Computed values

| Compound | Space group | Case | Method | Remark | Result |
|---|---|---|---|---|---|
| W | No. 223 | Br–vacancy complex, most stable inequivalent W site, Br coordinated by 10 W, vacancy formation included, μ_Br from Br₂ gas | r²SCAN | not checked against measurements | E_sol (no ZPE) 5.14 eV; dissolution energy including zero-point vibrational energy 5.16 eV |
| amorphous indium gallium zinc oxide with an atomic ratio of In:Ga:Zn = 2:1:3 | - | O atom (bonded to 3 In; 3.72 Å from the defect) at an O vacancy holding two H (charge 0; as two H on metals; the missing O was bonded to 3 In and 1 Zn; nearest metals In at 2.0 Å, In at 2.1 Å, Zn at 2.5 Å, In at 2.6 Å and Zn at 3.2 Å) | HSE06 on r2SCAN geometries | such values missed their lab check; a learned potential made the glass | ¹⁷O NMR quadrupolar coupling parameter C_Q 5.76 MHz |
| hydroxylated anatase TiO₂(001) at a terminal OH coverage of 4.7 nm⁻² | - | C atom (in C4H13N2Si; bonded to 3 H and N; 4.1 Å above the adsorbate-free surface's top heavy atom; one of 3 alike) of the adsorbed product of the step O-H* + SiH(NMe2)3 → O-SiH(NMe2)2* + HNMe2, surface coverage 0.78 nm⁻² | r2SCAN+rVV10 | the real surface's full reconstruction is left out; the product may have lower forms | length of the shortest carbon–hydrogen bond 1.09 Å; longest C-H bond distance 1.10 Å; C–N bond length 1.45 Å |
| SiO₂(0001) (α-quartz, 9.7 geminal SiOH/nm²) | - | etch step (*O)2SiF(OH) + HF(g) + H2O(g) → (*O)2SiF2 + H2O(g) + H2O(g) (HF replacing OH, with H2O as the proton's relay), 1.44 nm² surface cell | HSE06-D3(BJ)//r2SCAN+rVV10 with a CCSD(T) cluster correction | not checked against measurements | pre-reaction coadsorption energy of the two molecules (negative values indicate binding) -0.90 eV; ΣE(isolated products) − ΣE(isolated reactants) 0.09 eV; reaction energy ΔE_r (free reactants to adsorbed products, desorption excluded) -0.95 eV; ΔE_des for removal of both gas-phase products 1.04 eV |
| short-circuited RuAl(001)/Zn₀.₆₇Mg₀.₃₃O(0001)/RuAl(001) capacitor with a wurtzite film and Al-terminated electrodes | - | RuAl of CsCl structure type constrained to the film's in-plane cell, ordered alloy 8 cationic layers thick with minority cations along zigzag chains, one domain, sharp interfaces | HSE06 band edges on the r2SCAN+rVV10 line-up | this method missed its lab check; the electrode is strained by up to 5.9%; sensitive to the k-mesh; carriers spilled into the film in r2SCAN+rVV10, so barriers and fields reflect a pinned band edge, not the interface | electron Schottky barrier height with polarization pointing away from the interface 0.09 eV; φ_Bn at the interface where P points from the film into the electrode -0.24 eV; Φ_p (P pointing away from the interface) 3.37 eV; hole Schottky barrier height with polarization pointing toward the interface 3.70 eV |
| NiCl adsorbed on Si-terminated NiSi2(111) precovered with 15.6 Si per nm² | - | 1.15 nm² cell | RPBE//rev-vdW-DF2 | the same calculation in rev-vdW-DF2 missed its lab check on clean surfaces; an adsorbed state may be short-lived | formation energy relative to Ni(s), HCl(g) and H₂(g) -0.78 eV; shift in adsorption energy vs. the clean surface (positive if weaker) 0.37 eV |
| sapphire (Al₂O₃) | - | Si(Al)-Zn(Al) complex, charge -1, spin 1/2, about C1 symmetry, nucleus: Si with 3 O at 1.68 to 1.74 Å, part of the defect and with the most spin | PBEsol on HSE06 geometries | this charge is never the stable one; the isotropic part lacks core polarization | ²⁹Si a_iso -2272 MHz; ²⁹Si anisotropic hyperfine parameter b (with A∥ = a + 2b) -37.3 MHz |
| polar orthorhombic HfO₂ | No. 29 | Oᵢ-Oᵢ complex, charge -1, spin 1/2, about C1 symmetry, nucleus: O with 3 Hf at 2.04 to 2.17 Å, 2.51 Å from the atom with the most spin | r2SCAN on HSE06 geometries | this charge is never the stable one; the electron may be partly the host's own; in a test radical the isotropic part was over 25% off the all-electron value | isotropic hyperfine interaction with the oxygen-17 nucleus -8.66 MHz; anisotropic part b of the ¹⁷O hyperfine interaction (A∥ = a_iso + 2b) -6.80 MHz |
| one Li atom adsorbed on 2% biaxially tensile-strained free-standing pristine graphene | - | - | r2SCAN+rVV10 | not checked against measurements | permeation barrier across the sheet, referenced to the landing site 6.67 eV |
| Co | No. 194 | fully relaxed (10-10)[0001] shear deformation | GGA-PBEsol | - | total magnetic moment per 2-atom cell at 10.5% shear strain 3.17 μB; total magnetic moment per 2-atom cell at 10.9% shear strain 3.18 μB; total magnetic moment per 2-atom cell at 11.4% shear strain 3.18 μB; total magnetic moment per 2-atom cell at 12.2% shear strain 3.2 μB; total magnetic moment per 2-atom cell at 14% shear strain 3.23 μB |
| gas-phase ligand exchange Pt(MeCp)(CH3)3 + AlH(CH3)2 → PtH(MeCp)(CH3)2 + Al(CH3)3 | - | - | ωB97X-D3(BJ) | - | Δ_rS(298 K, 1 bar) 5.4 J/(mol K) |
| sublimation Ga2(C5H10N)2(Me)4(s) → Ga2(C5H10N)2(Me)4(g) (C5H10N has SMILES [NH-]C1CCCC1) | - | molecular crystal, space group P21, hypothetical packing copied from the Al analogue | r2SCAN+rVV10//rev-vdW-DF2 | the same calculation in rev-vdW-DF2 missed its lab check on differences between like compounds | electronic sublimation energy (no vibrational corrections) 125.2 kJ mol⁻¹; enthalpy of sublimation at 298 K 121.3 kJ mol⁻¹ |
| reaction Mo(N(CH3)2)* → Mo(CH3NCH2)* + H* on Mo/Si-terminated tetragonal MoSi2(110) | - | - | rev-vdW-DF2 | this method puts whole depositions too far uphill | surface reaction energy ΔE, each adsorbate in its own cell 0.27 eV |
| substitutional P_Si near the interface of SiO₂ on a Si₃N₄ substrate | - | at a depth of 0.9 Å in amorphous SiO₂ from interface 2, with 1 N and 3 O nearest neighbors | HISS | one site in one model; the same calculation in HSE06 missed its lab check | Hubbard U of the defect level, U_eff, with q = 0 as the middle charge state -0.37 eV |
| zinc-blende SiGe | No. 216 | B(Ge)-V(Si) complex, an ordered alloy, charge 0, C3v symmetry, local vibrational mode: the 3rd highest of 3, 2-fold degenerate, in a phonon gap | r²SCAN | may depend on the cell's size and k-points | modal KE fraction (nearby Ge, 3rd highest value of 6) 0.04; fraction of the mode's kinetic energy on a nearby Ge atom (4th largest contribution among 6 such atoms) 0.04; fraction of the mode's kinetic energy on a nearby Ge atom (5th largest contribution among 6 such atoms) 0.03; fraction of the mode's kinetic energy on a nearby Ge atom (6th largest contribution among 6 such atoms) 0.03 |
| formation of AlH* and Me-amd* from AlH(Me-amd)* on the RuAl(110) surface terminated by aluminum and ruthenium | - | Me-amd: N,N'-dimethylacetamidinate | RPBE//rev-vdW-DF2 | this method puts whole depositions too far uphill | surface reaction energy ΔE, each adsorbate in its own cell 1.30 eV |
| amorphous In-Zn oxide (In:Zn = 1:2) | - | O atom (neighbours In at 2.14 Å (which has 5 O), In at 2.14 Å (6 O), In at 2.16 Å (6 O); 2.52 Å from the defect) at interstitial H (charge -1; as H on metal; nearest metals Zn at 1.6 Å, In at 2.2 Å, Zn at 2.4 Å, In at 3.1 Å and Zn at 3.1 Å) | r²SCAN | not checked against measurements; a learned potential made the glass; usually not the lowest form at this charge; without the cell's charged background, about 0.2 eV higher per unit of positive charge; with the core hole its sign may differ | initial-state O 1s binding energy relative to the average for oxygen in the defect-free film -0.55 eV; defect-induced initial-state shift in the O 1s binding energy of the same atom -0.76 eV |
| cubic Y₂O₃ | No. 206 | N(O)-V(Y) complex, charge -3, C1 symmetry, local vibrational mode: the only one found about its light atoms | RPBE at r2SCAN's lattice | its lab check passed, but had no case like this; may lie within the host's longitudinal optical band | harm. freq. 617 cm-1 |
| the aqueous oxidation of the In-P bond of In(OH)2(H2O)-PH2 (a cluster model of InP) by Br2 | - | 3 further explicit waters, etchant at 1 mol/L, multistep oxidation | LC-ωPBE-D3(BJ)/SMD//B3LYP-D4 | this method missed its lab check; no saddle was found, so a constrained structure stands in for it; in ωB97M-V/SMD it lies below a neighboring minimum, so is no barrier from that side; includes the metal's uptake of water; the metal may hold too few waters | G_rel(TS2) at 25 °C (P–Br bond making, isolated reactants = 0) -177.0 kJ mol⁻¹ |
| O₃/TiC(100), clean surface | - | coverage 0.82 × 10¹⁴ cm⁻², molecular state | r2SCAN+rVV10 | at best metastable, as a reacted form is lower in r2SCAN+rVV10 | E_def(surface) 0.66 eV; adsorbate distortion energy 0.58 eV; ΔE_int of the deformed adsorbate and slab -3.64 eV; nonlocal dispersion contribution to the adsorption energy -0.20 eV; ΔZPE of adsorption 0.02 eV; maximum adsorbate vibrational wavenumber (harmonic approximation) 900 cm-1 |
| intermediate in the aqueous cleavage of the Si-C bond of Si(OH)3-CH3 (a cluster model of a low-k organosilicate) by HF | - | 1 further explicit water, etchant at 1 mol/L, associative path; at this point: adduct | B3LYP-D4/C-PCM | - | Si–C distance to the leaving group 1.896 Å; d(Si–F) of the new bond 1.807 Å; angle between the newly formed bond and the leaving-group bond 91 degrees |
| Ru(10-10) with one Ru atom 3.0 Å below the surface replaced by Sc | - | - | rev-vdW-DF2 | this method missed its lab check on pure metals | E_f(Sc_Ru) with respect to solid Sc and Ru -0.55 eV; solute segregation energy (zero at the corresponding site 4.6 Å deep, negative where this site is more stable) -0.20 eV |
| N(ads) on Pt(111) | - | - | r2SCAN+rVV10//rev-vdW-DF2 | the same calculation in rev-vdW-DF2 missed its lab check | formation energy (reference species: NH₃(g), H₂(g)) 0.96 eV |
| aqueous oxidation of the Si-Ge bond of SiH2-Ge on an edge of a ten-atom cage cut from silicon and capped with H, as on a (100) face, with Si elsewhere (a cluster model of SiGe) by peracetic acid | - | concerted oxidation with 3 additional explicit waters, etchant concentration 1 mol L⁻¹ | PBE0-D3(BJ)/SMD//B3LYP-D4 | this method missed its lab check | G(reactant complex) − G(separated reactants) at 25 °C 21.7 kJ mol⁻¹; Gibbs energy ΔG of the post-reactive complex relative to the reactants at infinite separation (25 °C) -362.7 kJ mol⁻¹ |